Calculated properties

Within SevenNet-0 (machine-learned potential), monoclinic Cd₂O₈SnTi₂ (space group C2/m) (remark: doubtful: the cell is unstable against strain in DFT) is found to have a G_H of 27.83 GPa, a VRH-averaged elastic modulus E of 77.71 GPa, an isotropic Poisson ratio (VRH) of 0.396, a polycrystalline longitudinal elastic wave velocity v_l of 5.397 km/s, a polycrystalline transverse sound velocity of 2.239 km/s and a Debye temperature derived from elastic moduli of 320.3 K.

Within SevenNet-0 (machine-learned potential), Y3PdNiCuIn3 (space group P-6) is found to have a G_H of 14.27 GPa, a VRH-averaged elastic modulus E of 40.44 GPa, a C11 of 106.7 GPa, a C12 of 75.97 GPa, a C13 of 74.43 GPa and a C33 of 82.70 GPa.

trigonal CF₂Y₂ (space group P3̄m1) was studied in PBEsol, where its G_H equals 72.22 GPa, its VRH-averaged elastic modulus E equals 180.6 GPa, its C11 equals 229.8 GPa, its C12 equals 77.70 GPa and its C13 equals 81.78 GPa.

Within EAM (force field), tetragonal CoPt (space group P4/nmm) is found to have a G_H of 66.15 GPa, a VRH-averaged elastic modulus E of 180.2 GPa, a C11 of 340.2 GPa, a C12 of 172.8 GPa, a C13 of 194.8 GPa and a C33 of 217.3 GPa. Experimentally, CoPt (phase not stated) has a Young's modulus of 196.13 GPa (tempered after quenching, partly ordered).